Calculated properties

Crystal	Space group	Case	Theory	Remark	Result
m-HfO2(001)/a-SiO2 heterostructure	-	O atom (bonded to 2 Si at 1.59 to 1.60 Å with an angle of 155°; 2.5 Å from the defect's centre; 2.1 Å into the amorphous SiO2 from the interface) at interstitial H (charge -1; 4.1 Å into the amorphous SiO2 from the interface) in a stack	HSE06 ΔSCF	atoms' shifts narrowly missed their lab check; one small model of the interface; includes this model's interface dipole	core-level O 1s binding-energy shift (relative to the mean line inside the monoclinic HfO2 without the defect) 0.95 eV
α-SnO	P4/nmm	Na on Sn's site next to a vacancy of O, charge +1, atom: O with 3 Sn at 2.13 to 2.18 Å and 1 Na at 2.27 Å, 2.3 Å from the defect	HSE06 ΔSCF on r²SCAN geometries	such values missed their lab check	core-level O 1s binding-energy shift (relative to the perfect crystal) -0.06 eV
orthorhombic Hf0.5Zr0.5O2(100) on amorphous SiO2	-	O atom (bonded to 1 Si at 1.73 Å, 1 Zr at 2.14 Å and 1 Hf at 2.14 Å; 5.4 Å from the defect's centre; 0.3 Å into the amorphous SiO2 from the interface) at interstitial H (charge -1; 0.4 Å into the amorphous SiO2 from the interface) in a stack	PBEsol ΔSCF on HSE06 geometries	atoms' shifts narrowly missed their lab check; one small model of the interface; the alloy is an ordered stand-in; includes this model's interface dipole	core-level O 1s binding-energy shift (relative to the mean line inside the orthorhombic Hf0.5Zr0.5O2 without the defect) -0.23 eV; initial-state part of the O 1s shift (relative to the mean line inside the orthorhombic Hf0.5Zr0.5O2 without the defect) -0.69 eV; final-state (screening) part of the O 1s shift (relative to the mean line inside the orthorhombic Hf0.5Zr0.5O2 without the defect) 0.46 eV
a-In–Ga–Zn–O with cation ratio In:Ga:Zn = 2:1:2	-	O atom (neighbours Ga at 1.91 Å (which has 4 O), Zn at 2.02 Å (4 O), Zn at 2.15 Å (4 O), In at 2.18 Å (5 O); 2.38 Å from the defect) at an O vacancy (charge +2; the missing O was bonded to 1 In, 1 Ga and 2 Zn; nearest metals Ga at 2.1 Å, Zn at 2.4 Å, In at 2.6 Å, Zn at 2.8 Å and In at 3.1 Å)	r²SCAN ΔSCF	not checked against measurements; a learned potential made the glass; includes a lasting rearrangement of the glass; without the cell's charged background, about 0.2 eV higher per unit of positive charge	core-level O 1s binding-energy shift (relative to its element's mean in the defect-free film) 1.08 eV
a-In–Ga–Zn–O with cation ratio In:Ga:Zn = 2:3:1	-	O atom (of those within 4 Å) whose 1s level changes most at an O vacancy (charge 0)	r²SCAN ΔSCF	not checked against measurements; a learned potential made the glass; some sites may ionize in a larger cell; some sites include a lasting rearrangement of the glass	core-level O 1s binding-energy shift (relative to its element's mean in the defect-free film, mean over 32 sites) -0.15 eV; core-level O 1s binding-energy shift (relative to its element's mean in the defect-free film, lowest of 32 sites) -1.06 eV; core-level O 1s binding-energy shift (relative to its element's mean in the defect-free film, highest of 32 sites) 1.25 eV; scatter (1σ) of the core-level O 1s binding-energy shift (over 32 sites) 0.54 eV; core-level O 1s binding-energy shift (relative to its element's mean in the defect-free film, mean over the 6 sites where it's bonded to 2 In and 1 Ga) -0.54 eV; core-level O 1s binding-energy shift (relative to its element's mean in the defect-free film, mean over the 3 sites where it's bonded to 2 In, 1 Ga and 1 Zn) 0.07 eV
HfZrO4	Pc	La on Zr's site next to W on Hf's site, polar orthorhombic phase, Hf and Zr in alternate (001) planes, charge +1, atom: O with 1 W at 1.84 Å, 1 Hf at 2.36 Å and 1 Zr at 2.39 Å, 1.8 Å from the defect	r²SCAN ΔSCF	such values missed their lab check	core-level O 1s binding-energy shift (relative to the same site in the perfect crystal) 1.11 eV; core-level O 1s binding-energy shift (relative to the mean over O's sites in the perfect crystal) 0.89 eV; initial-state part of the O 1s shift (relative to the same site in the perfect crystal) 1.53 eV; final-state (screening) part of the O 1s shift (relative to the same site in the perfect crystal) -0.42 eV
a-In–Ga–Zn–O with cation ratio In:Ga:Zn = 10:1:1	-	O atom (of those within 4 Å) whose 1s level changes most at an O vacancy holding one H (charge -1; with two electrons trapped on metals)	LAK ΔSCF on r²SCAN geometries	not checked against measurements; a learned potential made the glass; without the cell's charged background, about 0.2 eV higher per unit of positive charge; most sites may ionize in a larger cell; some sites aren't minima in HSE06; some sites include a lasting rearrangement of the glass; most sites are probably less stable than at charge +1	core-level O 1s binding-energy shift (relative to its element's mean in the defect-free film, mean over the 3 sites where it's bonded to 3 In and 1 Zn) -0.15 eV; core-level O 1s binding-energy shift (relative to its element's mean in the defect-free film, mean over the 3 sites where it's bonded to 4 In) -0.27 eV
amorphous HfO2/amorphous InGaZn4O7 heterostructure	-	O atom (bonded to 3 Hf at 2.05 to 2.43 Å; 4.3 Å into the amorphous HfO2 from the interface) in a stack	HSE06 ΔSCF	atoms' shifts narrowly missed their lab check; one small model of the interface	core-level O 1s binding-energy shift (relative to the mean line inside the amorphous HfO2) -0.36 eV
Si4O5N2-on-silicon system with (001) substrate orientation	-	O atom (bonded to 2 Si at 1.61 to 1.67 Å with an angle of 168°; 4.8 Å from the defect's centre; 0.5 Å into the amorphous Si4O5N2 from the interface) at an O vacancy with added H (charge -1; 2.1 Å into the amorphous Si4O5N2 from the interface) in a stack	PBEsol ΔSCF on HSE06 geometries	atoms' shifts narrowly missed their lab check; one small model of the interface	core-level O 1s binding-energy shift (relative to the same atom without the defect) -0.39 eV; initial-state part of the O 1s shift (relative to the same atom without the defect) -0.38 eV; final-state (screening) part of the O 1s shift (relative to the same atom without the defect) -0.01 eV
amorphous Ga-Zn oxide (Ga:Zn = 2:1)	-	O atom (neighbours Ga at 1.84 Å (which has 5 O), Ga at 1.86 Å (4 O), Ga at 1.96 Å (3 O); 2.85 Å from the defect) at an O vacancy (charge 0; the missing O was bonded to 3 Ga; nearest metals Ga at 1.5 Å, Ga at 1.9 Å, Ga at 2.2 Å, Ga at 3.1 Å and Zn at 3.4 Å)	r²SCAN ΔSCF	not checked against measurements; a learned potential made the glass; includes a lasting rearrangement of the glass	core-level O 1s binding-energy shift (relative to its element's mean in the defect-free film) 0.06 eV
amorphous Al2O3/amorphous InGaZn4O7 heterostructure	-	O atom (bonded to 3 Al at 1.76 to 1.83 Å; 3.4 Å from the defect's centre; 4.1 Å into the amorphous Al2O3 from the interface) at an O vacancy with 2 N in place of 2 O beside it (charge 0; 0.7 Å into the amorphous Al2O3 from the interface) in a stack	r²SCAN ΔSCF on HSE06 geometries	atoms' shifts narrowly missed their lab check; one small model of the interface; includes a wider rearrangement of the stack; atoms move off their sites	core-level O 1s binding-energy shift (relative to the same atom without the defect) 0.52 eV
HfO2/SiO2 gate stack on Si(110)	-	O atom (bonded to 4 Hf at 2.11 to 2.35 Å; 2.1 Å from the defect's centre; 1.6 Å into the amorphous HfO2 from the SiO2/HfO2 interface nearest the channel's upper face) at an O vacancy (charge 0; 3.5 Å into the amorphous HfO2 from the SiO2/HfO2 interface nearest the channel's upper face) in a stack	HSE06 ΔSCF	atoms' shifts narrowly missed their lab check; one small model of the interface; includes this model's interface dipole	core-level O 1s binding-energy shift (relative to the mean line inside the amorphous SiO2 on the channel's upper face without the defect) -1.09 eV
a-InGaO (In:Ga = 2:1)	-	O atom (of a hydroxyl; neighbours Ga at 2.02 Å (which has 5 O), In at 2.14 Å (4 O), In at 2.48 Å (6 O); H at 0.977 Å; 0.98 Å from the defect) at interstitial H (charge -1; as a hydroxyl; nearest metals Ga at 2.5 Å, In at 2.5 Å, In at 2.9 Å, In at 2.9 Å and Ga at 2.9 Å)	HSE06 ΔSCF on r²SCAN geometries	a learned potential made the glass; metals trap two of the electrons, and in HSE06 such forms are almost never as stable as charge +1; includes a lasting rearrangement of the glass; without the cell's charged background, about 0.2 eV higher per unit of positive charge	core-level O 1s binding-energy shift (relative to its element's mean in the defect-free film) 1.65 eV
a-In–Ga–Zn–O with cation ratio In:Ga:Zn = 5:1:6	-	O atom (neighbours Zn at 1.94 Å (which has 3 O), Zn at 1.98 Å (4 O), Zn at 1.98 Å (4 O), In at 2.16 Å (5 O); 3.17 Å from the defect) at an O vacancy (charge +2; the missing O was bonded to 1 In and 2 Zn; nearest metals In at 2.2 Å, Zn at 2.7 Å, Zn at 2.8 Å, Zn at 2.8 Å and Zn at 3.0 Å)	LAK ΔSCF on r²SCAN geometries	not checked against measurements; a learned potential made the glass; includes a lasting rearrangement of the glass; without the cell's charged background, about 0.2 eV higher per unit of positive charge	core-level O 1s binding-energy shift (relative to its element's mean in the defect-free film) 0.51 eV
amorphous In-Ga-Zn oxide (In:Ga:Zn = 3:1:2)	-	O atom (neighbours Ga at 1.85 Å (which has 4 O), Zn at 1.95 Å (5 O), Zn at 2.08 Å (5 O), Zn at 2.43 Å (4 O); 2.82 Å from the defect) at an O vacancy holding two H (charge 0; as two H on metals; the missing O was bonded to 2 In, 1 Ga and 1 Zn; nearest metals In at 2.0 Å, In at 2.2 Å, Ga at 2.3 Å, Zn at 2.8 Å and Ga at 3.3 Å)	HSE06 ΔSCF on r²SCAN geometries	not checked against measurements; a learned potential made the glass; includes a lasting rearrangement of the glass	core-level O 1s binding-energy shift (relative to its element's mean in the defect-free film) 0.13 eV
a-InGaZnO4 at a low density of 5.53 g/cm³	-	O atom (neighbours Ga at 1.89 Å (which has 4 O), Zn at 1.93 Å (4 O), Zn at 1.96 Å (4 O); 2.8 Å from the defect) at an O vacancy holding one H (charge -1; as H on metal; the missing O was bonded to 1 Ga and 2 Zn; nearest metals Zn at 1.2 Å, Zn at 1.8 Å, Ga at 1.9 Å, Zn at 3.3 Å and Ga at 3.8 Å)	r²SCAN ΔSCF	not checked against measurements; a learned potential made the glass; it may ionize in a larger cell; metals trap two of the electrons, and in HSE06 such forms are almost never as stable as charge +1; without the cell's charged background, about 0.2 eV higher per unit of positive charge	core-level O 1s binding-energy shift (relative to its element's mean in the defect-free film) -0.29 eV
a-GaZnO (Ga:Zn = 1:5)	-	O atom (neighbours Ga at 1.85 Å (which has 4 O), Zn at 1.91 Å (4 O), Zn at 2.04 Å (4 O), Zn at 2.09 Å (4 O)), defect-free, melt-quenched sample 5	HSE06 ΔSCF on r²SCAN geometries	not checked against measurements; a learned potential made the glass	core-level O 1s binding-energy shift (relative to its element's mean in the defect-free film) 0.42 eV
Al2O3 (amorphous) on Ga2O3(-201) (β phase)	-	O atom (bonded to 3 Al at 1.76 to 2.08 Å; 4.8 Å from the defect's centre; 3.5 Å into the amorphous Al2O3 from the other interface) at an O vacancy (charge 0; 5.4 Å into the amorphous Al2O3 from the interface) in a stack	HSE06 ΔSCF	atoms' shifts narrowly missed their lab check; one small model of the interface; the glass has partly ordered	core-level O 1s binding-energy shift (relative to the same atom without the defect) -0.07 eV
clean Si0.5Ge0.5(100)-p(2×2) with buckled dimers	-	O atom (bonded to O, and to Si of the surface) of intact adsorbed O3, surface concentration Γ = 0.82 nm⁻²	r²SCAN ΔSCF on r²SCAN+rVV10 geometries	not checked against measurements; one random arrangement of the alloy; at best metastable, as a reacted form is lower; less sure, as electrons probably drifted into a level that the hole pulls down	core-level O 1s binding-energy shift (relative to O bonded to O in gaseous O3) -5.69 eV; final-state (screening) part of the O 1s shift (relative to O bonded to O in gaseous O3) -3.80 eV
a-In–Ga–Zn–O with cation ratio In:Ga:Zn = 1:3:6	-	O atom (of a hydroxyl; neighbours Ga at 1.89 Å (which has 4 O), Zn at 2.14 Å (5 O), In at 2.27 Å (5 O); H at 1.005 and 2.28 Å; 1.0 Å from the defect) at two interstitial H from a split H2 (charge 0; as one H on metal and a hydroxyl; the metals nearest to either H are Zn at 1.7 Å, Zn at 1.8 Å, Ga at 2.3 Å, Zn at 2.5 Å and In at 2.7 Å)	HSE06 ΔSCF on r²SCAN geometries	a learned potential made the glass	core-level O 1s binding-energy shift (relative to its element's mean in the defect-free film) 1.83 eV
A-lanthanum oxide	-	Si_{La}–O_{i} center, charge -1, on the O site with 4 La at 2.37 to 2.45 Å, atom: O with 1 Si at 1.63 Å and 3 La at 2.49 to 2.62 Å, part of the defect	PBEsol ΔSCF on r²SCAN geometries	such values missed their lab check	core-level O 1s binding-energy shift (relative to the mean over O's sites in the perfect crystal) 0.31 eV
(NH2 + H)/Si(100)-(2×1) (one pair per dimer, all NH2 on one side of the row)	-	O atom (bonded to C and Al; accepting an H bond from N) of intact adsorbed AlMe2(OiPr), surface concentration Γ = 0.85 nm⁻²	PBEsol ΔSCF on r²SCAN+rVV10 geometries	not checked against measurements	core-level O 1s binding-energy shift (relative to O bonded to C and Al in gaseous AlMe2(OiPr)) -2.15 eV
a-InZnO (In:Zn = 1:5)	-	O atom (neighbours Zn at 1.91 Å (which has 3 O), Zn at 1.98 Å (4 O), Zn at 2.05 Å (4 O), In at 2.27 Å (5 O); 1.65 Å from the defect) at an O vacancy (charge +2; the missing O was bonded to 4 Zn; nearest metals Zn at 1.9 Å, Zn at 2.2 Å, Zn at 2.5 Å, Zn at 2.5 Å and Zn at 3.3 Å)	HSE06 ΔSCF on r²SCAN geometries	not checked against measurements; a learned potential made the glass; without the cell's charged background, about 0.2 eV higher per unit of positive charge	core-level O 1s binding-energy shift (relative to its element's mean in the defect-free film) 0.87 eV
a-In–Ga–Zn–O with cation ratio In:Ga:Zn = 1:4:1	-	O atom (neighbours Ga at 1.84 Å (which has 4 O), Ga at 1.88 Å (5 O), Zn at 1.94 Å (5 O); 2.48 Å from the defect) at interstitial H (charge -1; as H on metal; nearest metals Ga at 1.7 Å, Ga at 1.8 Å, Ga at 2.7 Å, Ga at 2.9 Å and Zn at 3.2 Å)	r²SCAN ΔSCF	not checked against measurements; a learned potential made the glass; usually not the lowest form at this charge; without the cell's charged background, about 0.2 eV higher per unit of positive charge	core-level O 1s binding-energy shift (relative to its element's mean in the defect-free film) -1.10 eV